Computed values

Crystal & Symmetry & Case & Theory & Remark & Result \\
\hline
methylated amorphous SiO2 (a model of SiOCH), with 2.8 Si-CH3 and 1.4 OH per nm² & - & methoxytrimethylsilane adsorbed, 1.45 nm² cell & transition-state theory on r²SCAN+rVV10 & not checked against measurements; one patch of a glass that a learned potential made; the slab may have a lower form & activation energy of non-dissociative desorption at 250 °C (Arrhenius) 0.78 eV; log10(A_des / s⁻¹) for molecular desorption at 250 °C 18.2; log10 of the first-order rate constant for molecular desorption in s⁻¹ at 150 °C 8.9; log10 of the first-order rate constant for molecular desorption in s⁻¹ at 250 °C 10.7; log10 of the first-order rate constant for molecular desorption in s⁻¹ at 350 °C 11.9; log10 of the first-order rate constant for molecular desorption in s⁻¹ at 450 °C 12.7 \\
low-density non-crystalline InGaZnO4 (mass density 4.75 g/cm³) & - & O atom (bonded to 1 In, 1 Ga and 1 Zn; 2.81 Å from the defect) at interstitial H (charge -1; as H on metal; nearest metals Zn at 1.6 Å, Zn at 1.7 Å, Ga at 3.7 Å, In at 3.8 Å and Zn at 3.9 Å) & r²SCAN & not checked against measurements; a learned potential made the glass; usually not the lowest form at this charge; includes a lasting rearrangement of the glass; without the cell's charged background, about 0.2 eV higher per unit of positive charge; with the core hole its sign may differ & initial-state chemical shift of the O 1s binding energy from its mean in the defect-free film -0.19 eV; O 1s binding energy shift without final-state effects, relative to the same atom in the absence of the defect -0.27 eV \\
gas-phase reaction MoCl4(PMe3)2 → MoCl4(PMe3) + PMe3 & - & - & a collision-limit estimate on r²SCAN-D4//PBE0-D3(BJ) & not checked against measurements & upper limit of log10 k∞ (k∞ in s⁻¹) at 200 °C 4.3; upper limit of log10 k∞ (k∞ in s⁻¹) at 300 °C 6.7; upper limit of log10 k∞ (k∞ in s⁻¹) at 400 °C 8.3 \\
the gas-phase dissociative ionization e⁻ + ZrF3(OH) → ZrF3 + OH⁺ + 2 e⁻ & - & - & PBE0-D3(BJ)//ωB97X-D3(BJ) & not checked against measurements & reaction threshold energy from thermochemistry at 0 K 18.35 eV \\
SiCl2CH2CHCH2* → CH2CHCH2* + SiCl2* on Si-terminated IrSi(011) (lattice parameters b < a < c) & - & - & optB88-vdW//rev-vdW-DF2 & not checked against measurements & Δ_rE for separately adsorbed species -0.22 eV \\
SiCl2 adsorbed on Si-terminated TiSi(210) (axes b < c < a) & - & - & rev-vdW-DF2 & - & change in zero-point energy upon adsorption 0.03 eV; net QTAIM charge on the adsorbate -0.65 e; work function change upon adsorption at one adsorbate per 0.97 nm² 0.10 eV; ω_max of the adsorbate (harmonic) 389 cm-1 \\
CH3C(CH3)OH on Rh(111) & - & - & rev-vdW-DF2 & - & net QTAIM charge on the adsorbate -0.04 e; work function change upon adsorption at one adsorbate per 1.01 nm² -0.76 eV; ω_max of the adsorbate (harmonic) 3469 cm-1 \\
Ga- and Ta-codoped o-Hf0.5Zr0.5O2 (Pca2₁), Ga at 6.25% and Ta at 6.25% of the cation sublattice & - & at zero stress, one Hf14Zr14Ga2Ta2O64 SQS realization, spatially uniform switching, roles of polar and spacer layers exchanged & r²SCAN+rVV10 & this method missed its lab check; another path to the same state is lower; real films switch at far lower fields & E_c (intrinsic, max. path slope, forward) 12.2 MV/cm; homogeneous-switching coercive field from the path's steepest slope, backward 10.7 MV/cm \\
phosphorus occupying an indium lattice site near the interface of HfO2 on In-terminated InP(001) & - & 3.6 Å into the InP from interface 1, the upper cation-terminated (001) face of InP against HfO2, at a site bonded to 4 P & HSE & one site in one model; a metastable level; includes a wider rearrangement of the stack; its depth differs with its charge; this method missed its lab check & thermodynamic charge-state transition energy (+1/0) measured from the valence band top of amorphous HfO2 2.84 eV; E_CBM(a-HfO2) − ε(+1/0) 2.72 eV \\
1T-HfS2 & #164 & interstitial Na atom, dopant-favourable growth limit, μ_Na − μ_Na(elemental) = -1.61 eV & r²SCAN+rVV10 with HSE06 band edges & a lower state may be missing; not checked against measurements & charge-state +1 formation energy (E_F at the VB maximum) -1.33 eV; formation energy with the Fermi level at midgap -0.40 eV \\
HF-induced Si–N bond rupture in SiH2(NH2)–NHSiH3 (a model compound for polysilazane or hydrogen-rich nitride) in aqueous media & - & explicit solvation by 3 further H2O, 1 mol dm⁻³ etchant, by an associative mechanism & ωB97M-V/SMD//B3LYP-D4 & this method missed its lab check; probably overstates the barrier, as another protonated group would leave first; ωB97M-V's Si-N barriers are far below those from measured etch rates & electronic part (gas phase) of the Gibbs activation barrier at 25 °C 88.7 kJ mol⁻¹; continuum solvation correction ΔΔG_solv to the free-energy barrier at 25 °C -17.6 kJ mol⁻¹; ΔZPE term of the free-energy barrier ΔG‡ at 25 °C -9.2 kJ mol⁻¹; thermal enthalpy term in the activation free energy at 25 °C -4.2 kJ mol⁻¹; entropic component of the activation free energy (−TΔS, 25 °C) 7.3 kJ mol⁻¹ \\
tetragonal (P4mm) BaTiO3(001) sandwiched between short-circuited Pd(001) electrodes & - & 16 cation planes thick, ending in TiO2 below and BaO above, fcc Pd strained to fit the film, abrupt single-domain model, polarized toward the top interface, reached by spontaneous reversal from the opposite polarity, planes counted from the interface that the polarization points away from & r²SCAN+rVV10 & not checked against measurements & out-of-plane polar cation–anion displacement in cation layer 1 0.11 Å; out-of-plane polar cation–anion displacement in cation layer 2 0.12 Å; out-of-plane polar cation–anion displacement in cation layer 3 0.15 Å; out-of-plane polar cation–anion displacement in cation layer 4 0.13 Å; out-of-plane polar cation–anion displacement in cation layer 5 0.15 Å; out-of-plane polar cation–anion displacement in cation layer 6 0.13 Å \\
the Σ21 (4-21)[11-2] symmetric tilt grain boundary in CsCl-type RhAl & - & - & LAK + Landauer transport & the same calculation in r2SCAN missed its lab check on pure metals' clean boundaries & RA product 4.21 fΩ m²; mean electron reflectivity 63.8 %; ballistic Landauer conductance per unit area 0.1516 ×10¹⁵ S/m² \\
Si–O bond cleavage in SiF3-OAs(OH)2 (a cluster model of As-doped oxide) by aqueous H3PO4 & - & extra explicit waters: 3, etchant: 1 M, mechanism: associative, path: alternative to the lowest found & LC-ωPBE-D3(BJ)/SMD//B3LYP-D4 & this method missed its lab check & Gibbs free energy of activation ΔG‡ at 25 °C for the greatest climb from the reactants or any previously reached minimum 64.2 kJ mol⁻¹ \\
zincblende SiGe & - & H-H pair (H_i–H_i), an ordered alloy, charge 0, C2v symmetry & r²SCAN & - & d(H–H) at the defect (64-site cell, 1 k-point) 0.763 Å; total spin magnetic moment 0 Bohr magnetons \\
PrScO3 in its perovskite form & - & equilibrium Pnma lattice, pseudocubic axes a, b, c from shortest to longest & r²SCAN+rVV10 & this method missed its lab check & frequency of the soft mode polarized along a 157 cm-1; frequency of the b-polarised soft phonon 173 cm-1; soft-mode frequency along the c axis 173 cm-1; relative contribution of the soft mode to the lattice dielectric constant along a 0.52; fraction of the b-axis ionic permittivity due to the soft mode 0.28; soft-mode fraction of the ionic dielectric constant along c 0.28 \\
loss of one H atom from adsorbed N2H4 to the Ru(0001) surface, leaving NH2NH* and H* & - & - & harmonic transition-state theory on rev-vdW-DF2 & this method missed its lab check on barriers & log10 of the forward rate constant in s⁻¹ at 200 °C 6.3; log10 of the forward rate constant in s⁻¹ at 300 °C 7.6; log10 of the forward rate constant in s⁻¹ at 400 °C 8.4; log10 of the site-normalized backward rate constant in s⁻¹ at unit coverages, 300 °C 0.5; log10 of the reactive uptake coefficient per gas-surface collision at T = 300 °C 0.0 \\
one CO molecule on free-standing graphene with a six-atom hole (one ring) whose 6 rim atoms each carry one H & - & at the transition state for passing through & r²SCAN+rVV10 & - & highest harmonic vibrational frequency of the guest (sheet fixed) 2105 cm-1; 2nd highest harmonic normal-mode frequency of the guest with all host atoms fixed 283 cm-1; fixed-sheet ν̃_harm of the 3rd highest guest mode 252 cm-1; adsorbate harmonic frequency with the sheet frozen (4th highest mode) 181 cm-1; adsorbate harmonic frequency with the sheet frozen (5th highest mode) 175 cm-1; frozen-sheet imaginary wave number ν̃‡ along the reaction coordinate 124 cm-1 \\
gas-phase reaction WO(OEt)4 → WO(OEt)3 + OEt & - & - & a collision-limit estimate on ωB97M-V//PBE0-D3(BJ) & not checked against measurements; unsure, as CCSD(T) disagrees & upper limit of log10 k∞ (k∞ in s⁻¹) at 200 °C -17.8; upper limit of log10 k∞ (k∞ in s⁻¹) at 300 °C -11.1; upper limit of log10 k∞ (k∞ in s⁻¹) at 400 °C -6.3 \\
alpha-Al2O3 & R-3c & Ca on Al's site next to interstitial H, charge 0, C1 symmetry, local vibrational mode: the highest of 2, mainly a stretch of O-H & PBEsol at r²SCAN's lattice & - & harmonic vibrational frequency 3131 cm-1 \\
gas-phase reaction Al(iPr-amd)Cl2 → AlCl2 + iPr-amd & - & iPr-amd: N,N'-diisopropylacetamidinate & a collision-limit estimate on PBE0-D3(BJ) with Lindemann falloff & not checked against measurements & upper-limit log10 k (k in s⁻¹) at 300 °C with 100 Pa of N2 as bath gas -26.2 \\
bixbyite In2O3 & Ia-3 & Hf on In's site next to a vacancy of In, in the lowest form on its migration path & GGA-PBEsol & not checked against measurements & ΔV_rel (q = -2, E_F = E_V) 3.1 Å^3; trace of the relaxation volume tensor for q = -2, E_F at the CBM -7.5 Å^3 \\
the reaction Pt(acac)* + H* → Pt* + Hacac* on Pt(111) & - & Hacac: acetylacetone (enol), acac: acetylacetonate & rev-vdW-DF2 & this method puts whole depositions too far uphill & Δ_rE for separately adsorbed species 0.28 eV \\
reaction Nb(N(CH3)2)2* + H* → Nb(N(CH3)2)* + HN(CH3)2* on Si-terminated NbSi2(10-12) & - & - & harmonic transition-state theory on RPBE//rev-vdW-DF2 & - & log10 of the forward rate constant in site⁻¹ s⁻¹ at 200 °C and unit coverages 4.8; log10 of the forward rate constant in site⁻¹ s⁻¹ at 300 °C and unit coverages 6.6; log10 of the forward rate constant in site⁻¹ s⁻¹ at 400 °C and unit coverages 7.9; log10 of the site-normalized backward rate constant in s⁻¹ at unit coverages, 300 °C 5.3 \\
diamond-cubic Ge & Fd-3m & Au on Ge's site, net spin 1 μB at charge 0 and 0 μB at charge -1 & r²SCAN & the spin is unsure; depends on the cell's size; from an extrapolated curve; such barriers missed their lab check, and real ones can be far lower & classical barrier for electron capture at charge state 0 (configuration-coordinate diagram) 0.11 eV; ΔE_b for hole capture, q = -1 (classical, from potential energy curves along the configuration coordinate) 0.24 eV \\
amorphous In-Zn oxide (In:Zn = 1:3) & - & O atom (bonded to 1 In and 3 Zn; 2.84 Å from the defect) at interstitial H (charge -1; as H on metal; nearest metals Zn at 1.6 Å, Zn at 1.8 Å, In at 2.2 Å, Zn at 2.6 Å and Zn at 3.4 Å) & r²SCAN & not checked against measurements; a learned potential made the glass; usually not the lowest form at this charge; includes a lasting rearrangement of the glass; without the cell's charged background, about 0.2 eV higher per unit of positive charge; with the core hole its sign may differ & initial-state chemical shift of the O 1s binding energy from its mean in the defect-free film -0.12 eV; O 1s binding energy shift without final-state effects, relative to the same atom in the absence of the defect -0.16 eV \\
ligand-exchange intermediate for ScBr3(g) + Al(CH3)2Cl(g) → ScBr2Cl(g) + Al(CH3)2Br(g) & - & singlet spin state, old bonds retained alongside the new & r²SCAN-D4//ωB97X-D3(BJ) & not checked against measurements & H − H(separated reactants) at 298 K -162.5 kJ mol⁻¹ \\
SiH2CH2CHCH2* → SiHCH2CHCH2* + H* on Ni/Si-terminated NiSi(111) & - & - & RPBE//rev-vdW-DF2 & the barrier may be too low, as DFT didn't follow the whole path & activation energy from the adsorbed reactant 0.47 eV \\
NH⁻ formation by electron attachment to gas-phase NHBr with loss of a neutral bromine atom & - & - & PBE0-D3(BJ)//ωB97X-D3(BJ) & not checked against measurements & reaction threshold energy from thermochemistry at 0 K 2.01 eV \\
BPSG with an atomic ratio B:P:Si = 3:2:14 (modeled as Si28B6P4O75) & - & reaction B-O + NH3 → B-NH2 + H-O of one molecule with one B-O bond, local environment of one typical 1.36 Å bond: 3 O around the attacked B, 1 B and 1 Si around the departing O, with a 127° bond angle at the latter & r²SCAN+rVV10 & this method missed its lab check on reaction energies; the glass is a bond-switching model & ΔE_r with respect to the isolated gas molecule and the empty glass host (exothermic if < 0) -0.02 eV \\
Si & - & Sb-vacancy complex (Sb_Si–V_Si), charge -1, atom: Sb with 6 Si at 2.82 to 2.83 Å, part of the defect & PBEsol ΔSCF on r²SCAN geometries & such values missed their lab check, which had only other elements; the ground state's spin is unsure; one k-point can split like atoms by about 0.3 eV; less sure, as charge may have moved towards the hole & Sb 3d core-level shift with respect to Sb_Si in the +1 charge state -0.86 eV \\
an O vacancy with added NH near the interface of amorphous Al2O3 on amorphous InGaZnO4 & - & 0.6 Å into the amorphous Al2O3 from interface 1 & TASK & one site in one model; one charge is only metastable; the glass itself may hold the carrier; the passivant doesn't stay bonded at the defect; the same calculation in HSE06 missed its lab check & thermodynamic charge-state transition energy (+2/+1) measured from the valence band top of amorphous InGaZnO4 -0.10 eV \\